Simulation summary

We ran r2SCAN on tetragonal Cu-Au-Sn compound CuAuSn in I4/mmm (remark: not checked against measurements) and found that its area fraction of open FS sheets is 94 %, its closed electron pocket share of the Fermi surface area is 2 % and its fraction of the total Fermi surface area in closed hole pockets is 4 %.
We ran B2GP-PLYP-D3(BJ)//ωB97X-D3(BJ) on the gas-phase dissociation Sn(dmamp) → Sn + dmamp (dmamp: 1-dimethylamino-2-methyl-2-propoxo) (remark: not checked against measurements; an atom's spin-orbit lowering may be too small) and found that its bond cleavage energy at 0 K is 3.97 eV.
When gaseous IrH2Cl (name: chlorodihydridoiridium) is calculated with r2SCAN-D4//ωB97X-D3(BJ) (remark: not checked against measurements), the VIE is 9.00 eV, the ionization energy (adiabatic) is 8.96 eV, the electron affinity (vertical) is 1.39 eV, the electron affinity E(optimized neutral) − E(optimized anion) is 2.45 eV and the VDE (anion) is 2.73 eV.
We ran rev-vdW-DF2//r2SCAN+rVV10 on the reaction O-H* + HfI4 → O-HfI3* + HI at a full inhibitor layer of acetic acid (bound by AcOH + OH* → C2H3O2* + H2O; 3.4 per nm²), less one molecule per cell, on amorphous SiO2 with 4.1 OH per nm² (1.45 nm² cell) (remark: not checked against measurements; one patch of a glass that a learned potential made; the separated products may be too high; the slab has a lower form) and found that its reaction energy including product desorption, relative to the separated reactants is -0.74 eV.
When gas-phase fragmentation of the CrI⁻ anion to Cr⁻ and atomic I is calculated with ωB97M-V//ωB97X-D3(BJ) (remark: not checked against measurements; includes a large, rough spin-orbit shift; a ground state's spin is unsure), the 0 K dissociation energy is 3.36 eV.
When the attack of HF$_{2}$⁻ on Si(OH)$_{3}$-CH$_{2}$SiH$_{3}$ (a cluster representing SiC or SiCO) with Si–C cleavage in water (2 extra explicit H2O, [etchant] = 1 M, associative pathway) is calculated with PBE0-D3(BJ)/SMD//B3LYP-D4 (remark: this method missed its lab check), the effective activation Gibbs energy at 25 °C (maximum rise above the lowest preceding minimum, reactants included) is 145.5 kJ mol⁻¹ and the log₁₀(k$_{TST}$/s⁻¹) per bond (25 °C, [etchant] = 1 M) is -12.7.
We ran PBEsol on an isolated Cu adatom on 2 ML of pseudomorphic Pd on Ru(0001) (remark: the same calculation in r2SCAN+rVV10 missed its lab check on metal adatoms; the added element's arrangement is assumed) and found that its atomic adsorption energy with respect to the isolated atom (negative means binding) is -3.197 eV.
We ran rev-vdW-DF2 on the reaction SiH2* → SiH* + H* on Si-terminated Mo5Si3(110) (remark: this method missed its lab check) and found that its forward activation barrier from the adsorbed reactant is 0.32 eV.
We ran r2SCAN ΔSCF on a Hf atom (bonded to 7 O at 2.07 to 2.24 Å and 1 N at 2.73 Å; bonded to the added O; 2.6 Å into the amorphous HfO2 from the electrode's outer plane) at interstitial O (1.8 Å into the amorphous HfO2 from the electrode's outer plane) in a stack of TiN(001)/a-HfO$_{2}$/TiN(001) (+5.2 O/nm²) (remark: atoms' shifts narrowly missed their lab check; one small model of the interface; the stack has a lower, rebuilt form; includes a wider rearrangement of the stack; atoms move off their sites; the frozen core made Hf's shifts 21% too large in test molecules) and found that its E$_{B}$(Hf 4f, with defect) − E$_{B}$(Hf 4f, same atom without defect) is -0.15 eV.
We ran LDA on hexagonal wurtzite Al$_{0.75}$Sc$_{0.25}$N with a cation-site Mg fraction of 2.08% and an anion-site O fraction of 2.08% (single-domain, fully relaxed Al$_{35}$Sc$_{12}$MgN$_{47}$O supercell, one special quasi-random structure) (remark: not checked against measurements) and found that its piezoelectric coefficient e$_{33}$ is 2.55 C/m2, its piezoelectric coefficient e$_{31}$ is -0.80 C/m2, its piezoelectric coefficient e$_{15}$ is -0.31 C/m2 and its e$_{31}$,f is -2.36 C/m2.
When gaseous Ti(nPr)4 is calculated with PBE0-D3(BJ), the electric dipole moment is 0.17 D, the HOMO eigenvalue is -6.83 eV, the theoretical HOMO–LUMO gap is 5.70 eV, the ZPE correction to the electronic energy is 964.9 kJ mol⁻¹, the S⦵(298 K) is 634 J/(mol K) and the harmonic vibrational frequency of the most intense IR band is 3115 cm⁻¹.
We ran HSE06 on a Ru interstitial defect in m-ZrO$_{2}$ (each chemical potential set to the energy per atom of the pure element) (remark: a lower state may be missing; a hybrid suits this metal reservoir poorly; not checked against measurements) and found that its energy of formation for net charge 0 with the electron chemical potential at the VBM is 4.29 eV and its energy of formation for net charge -2 with the electron chemical potential at the VBM is 13.61 eV.
When the short-circuited NiSi$_{2}$(111)/wz-Al$_{0.67}$Sc$_{0.33}$N(0001)/NiSi$_{2}$(111) heterostructure with each electrode terminated by its Si plane (8 cation planes thick, ordered alloy with zigzag chains of the rarer cation, fluorite-type NiSi2 strained to fit the film, abrupt single-domain model, polarized from bottom to top, with one N vacancy in the outermost layer at the bottom interface, one per 83 Å², neutral cell, planes counted from the interface that the polarization points away from) is calculated with r2SCAN+rVV10 (remark: not checked against measurements), the average cation Bader charge in cation layer 1 is 2.06 e, the average cation Bader charge in cation layer 2 is 2.23 e, the average cation Bader charge in cation layer 3 is 2.23 e, the average cation Bader charge in cation layer 4 is 2.23 e, the average cation Bader charge in cation layer 5 is 2.23 e and the average cation Bader charge in cation layer 6 is 2.23 e.
We ran LAK on r2SCAN geometries on a Ga atom (bonded to 4 O; 3.86 Å from the defect) at interstitial H (charge -1; as H on metal; nearest metals In at 1.8 Å, In at 1.9 Å, Zn at 2.2 Å, Zn at 2.9 Å and Zn at 3.2 Å) in amorphous mixed oxide of indium, gallium and zinc in the atomic proportions 1:1:2 (remark: such values missed their lab check; a learned potential made the glass; usually not the lowest form at this charge; includes a lasting rearrangement of the glass) and found that its ⁷¹Ga C_Q is -14.8 MHz.
We ran HSE06 on r2SCAN geometries on an In atom (neighbours O at 2.09, 2.11, 2.13, 2.18 and 2.23 Å; nearest metal Zn at 2.97 Å; 2.16 Å from the defect) at an O vacancy holding one H (charge 0; as H on metal; the missing O was bonded to 3 In; nearest metals In at 2.1 Å, In at 2.1 Å, In at 2.2 Å, Zn at 2.9 Å and Ga at 3.5 Å) in amorphous InGaZnO4 (cooled at 3 K/ps) (remark: a learned potential made the glass; it may ionize in a larger cell; this form is never the stable one in HSE06) and found that its atomic s spin population ρ$_{s}$ in the PAW sphere is 0.032 electrons, its p-orbital spin population in the atom's PAW sphere is 0.027 electrons and its d-projected spin population within the atomic PAW sphere is 0.007 electrons.
When the CFI$_{2}$ + Cl⁺ + 2e⁻ channel in the electron ionization of gas-phase CFClI$_{2}$ is calculated with CCSD(T)//ωB97X-D3(BJ), the reaction threshold energy from thermochemistry at 0 K is 15.99 eV.
When a substitutional Hf impurity at the Si site in sinoite (Si$_{2}$ON$_{2}$) is calculated with r2SCAN, the shortest Hf–O bond length, q = +1 is 1.96 Å, the off-center distance of the Hf dopant, charge state +1 is 0.26 Å, the shortest Hf–O bond length, q = 0 is 1.92 Å, the off-center distance of the Hf dopant, charge state 0 is 0.20 Å, the shortest Hf–O bond length, q = -2 is 2.03 Å and the off-center distance of the Hf dopant, charge state -2 is 0.48 Å.
When monoclinic (P21/c) ZrO2 with Sr on 3.12% of the cation sites and compensating vacancies on 1.56% of the O sites (clamped to the polar phase's (001) plane at 0% biaxial strain, in its own lowest orientation, one quasi-random Zr31SrO63 cell) is calculated with r2SCAN (remark: not checked against measurements), the ε$_{r}$^S (static, mean) is 20.4, the static ε$_{zz}$ at fixed strain, z along the film normal, the long axis along z and the twofold axis normal to z is 17.1, the orientationally averaged ε$_{∞}$ is 4.82, the smallest principal component of the clamped static dielectric tensor is 16.8, the ε$_{2}$^S (static, ε$_{1}$^S ≤ ε$_{2}$^S ≤ ε$_{3}$^S, principal values) is 22.0 and the highest principal static k value at fixed strain is 22.3.
When the etch step (*N)SiF3 + CHF3(g) → *N(CHF2) + SiF4(g) (CHF3 breaking the last Si-N back bond; once the site has reacted with 2 HF) on β-Si$_{3}$N$_{4}$(0001) facet functionalized with F at 6.0/nm² and NH at 6.0/nm² (periodic surface cell, 1.50 nm² in area) is calculated with ωB97M-V//r2SCAN+rVV10 with a CCSD(T) cluster correction (remark: r2SCAN+rVV10 missed its lab check on barriers; a lower path may exist), the intrinsic barrier from the adsorbed state is 3.63 eV, the apparent activation barrier relative to the separated reactants is 3.27 eV, the reverse barrier from the adsorbed products is 4.05 eV and the overall activation energy with desorption included, taken as the largest climb from any state to a later one is 3.63 eV.
We ran harmonic transition-state theory on r2SCAN+rVV10//rev-vdW-DF2 on the reaction Ni(CO)4* → Ni(CO)3* + CO* on Al/Ni-terminated NiAl(110) precovered with 4.3 C2H5 per nm² (slab area 0.94 × 10⁻¹⁴ cm² per cell) (remark: the same calculation in rev-vdW-DF2 missed its lab check on clean surfaces' barriers; the layer rearranges into a higher form than its reference, and a lower one may exist; may be too fast, as any rise to the separated fragments isn't counted) and found that its log10 of the rate constant of the forward reaction in s⁻¹ at 200 °C is 7.3, its log10 of the rate constant of the forward reaction in s⁻¹ at 300 °C is 7.8, its log10 of the rate constant of the forward reaction in s⁻¹ at 400 °C is 8.2 and its log10(s$_{r}$) at 300 °C, with s$_{r}$ the reactive sticking coefficient without blocking by the layer is -3.6.
When one Mo atom replacing one Si atom 5.3 Å under the Si-terminated (021) face of ZrSi$_{2}$ (axes c < a < b, Mo relaxes off the site) is calculated with rev-vdW-DF2, the Mo height above the topmost atoms of the clean surface is -3.58 Å, the Mo offset from the lattice site is 1.71 Å, the shortest Mo–Si distance is 2.33 Å, the Bader net atomic charge Q(Mo) is -0.52 e and the largest host-lattice atomic displacement u$_{max}$ is 0.35 Å.
We ran ωB97M-V/SMD//B3LYP-D4 with no outer waters on the monoanion [PtCl₅(H₂O)]⁻ in water solution (octahedrally coordinated, singlet spin state) and found that its E(HOMO) is -9.880 eV, its energy of the lowest unoccupied molecular orbital (which may be diffuse) is -1.309 eV, its ΔE$_{solv}$ (continuum model) is -230.9 kJ mol⁻¹ and its molecular dipole moment referenced to the center of mass is 7.73 D.
When the complexation equilibrium [Co(H$_{2}$O)$_{6}$]²⁺ + C$_{4}$H$_{4}$NO$_{2}$⁻ ⇌ [Co(C$_{4}$H$_{4}$NO$_{2}$)(H$_{2}$O)$_{5}$]⁺ + H$_{2}$O in water (ligand, in any protonation state: succinimidate) is calculated with LC-ωPBE-D3(BJ)/SMD//B3LYP-D4 with no outer waters (remark: the same calculation in ωB97M-V/SMD missed its lab check; the method's mean absolute error on like measurements is 8.8 log units), the common logarithm of the equilibrium binding constant at 25 °C is 10.8.
We ran CCSD(T)//ωB97X-D3(BJ) on the gas-phase silylation reaction RhCl(CO)$_{2}$ + Si$_{2}$H$_{6}$ → Rh(SiH$_{3}$)(CO)$_{2}$ + SiH$_{3}$Cl (remark: not checked against measurements; the saddle lies below the separated products; its basis overbinds saddles with such heavy atoms, so the barrier is probably too low) and found that its H(TS) − H(separated reactants) at 298 K on the singlet (S = 0) surface is -93.7 kJ mol⁻¹.
We ran HSE06 on r2SCAN+rVV10 geometries on Sb-doped orthorhombic Pbcn HfO$_{2}$ with 18.8% of cation sites doped and charge-compensating O vacancies on 4.69% of O sites (zero pressure, one Hf$_{26}$Sb$_{6}$O$_{61}$ SQS) (remark: not checked against measurements) and found that its E − E_Pca2_1 is 2.4 meV per formula unit.
When the reaction Mo(cht)(CO)3 → Mo(cht)(CO)2* + CO (Mo(cht)(CO)3 = tricarbonyl(cycloheptatriene)molybdenum) on amorphous TiO$_{2}$ with 4.1 OH/nm² (1.46 nm² of surface per supercell) is calculated with r2SCAN+rVV10 (remark: one patch of a glass that a learned potential made), the Bader partial charge on the reacting O atom in the transition-state structure is -1.22 e, the Bader partial charge on the reacting Mo atom in the transition-state structure is 1.44 e and the Bader partial charge on the reacting C atom in the transition-state structure is 1.08 e.
We ran scalar-relativistic PBE0 on a free pair of neutral tellurium and iridium atoms (pair energy minus the sum of the isolated-atom energies, lowest state found) (remark: not checked against measurements; lacks spin-orbit coupling, which matters here) and found that its V(r = 2 Å) is -1.012 eV and its V(r = 2.2 Å) is -3.154 eV.
We ran HISS on C on O's site in β-Ga2O3 in C2/m (on the O site with 3 Ga neighbours at a mean 1.91 Å, net spin 0 μB at charge +2 and 1 μB at charge +1, in a metastable form at charge +1) (remark: one charge is never the lowest (negative U); the host also self-traps holes; such values missed their lab check) and found that its vertical emission energy for recombination of a valence band hole with the defect in charge state +1 is 1.97 eV and its vertical photoionization energy for hole emission from charge state +2 is 4.86 eV.
When a substitutional Pd impurity at the Si site in 4H-SiC in P6$_{3}$mc (at the 2b Wyckoff position, CN = 4 (C), d$_{avg}$ = 1.89 Å, growth conditions most favourable for incorporation, Δμ(Pd) = -0.73 eV, Δμ(Si) = -0.59 eV, zero = pure element) is calculated with r2SCAN with HSE06 band edges (remark: an unsure finite-size correction; not checked against measurements), the energy of formation for net charge -3 with the electron chemical potential at the VBM is 13.49 eV and the energy of formation for net charge -4 with the electron chemical potential at the VBM is 17.43 eV.
When P on N's site in wurtzite AlN in P63mc is calculated with HSE06, the zero-phonon energy for electron capture at a centre of charge +1 is 4.66 eV, the lattice relaxation energy for electron capture by the +1 charge state is 0.73 eV, the average phonon energy for electron capture in charge state +1 is 73 meV, the HR factor S, lower limit (e⁻ capture, charge state +1) is 10.1, the classical electron capture barrier for charge state +1 is 5.27 eV and the luminescence band maximum for radiative capture of an electron by the defect with charge +1 is 3.93 eV.
When interstitial H at the coincidence interface of B20 CoSi(001) with bcc Ta(110) (area per solute 1.15 nm², surface cell ratio 6:15, relative rotation 1°, residual Ta strain 2.7% / -3.2%) is calculated with r2SCAN (remark: not checked against measurements; an idealized interface, with no sites tried inside the Ta; the host has moments that may be an artifact; the interface was relaxed in a higher electronic state; the conductor would break within itself first), the free-surface segregation energy from an interstitial site in bulk CoSi (negative if bound) (solute on the Ta fracture surface) is -1.98 eV.
We ran r2SCAN+rVV10 on one NO molecule in phosphorus-doped oxide (PSG) with 1 P per 8 Si (Si$_{32}$P$_{4}$O$_{74}$ cell) (energetically preferred site in one glass model, centered 2.73 Å from the nearest atom of the unperturbed network, closest approach N–O at 2.63 Å) (remark: not checked against measurements; the glass is a bond-switching model; the search can miss sites where the gas takes an electron or reacts) and found that its E(host + dissolved gas) − E(host) − E(free gas) is -0.36 eV and its solution-energy zero-point correction ΔE$_{ZPE}$ is 0.04 eV.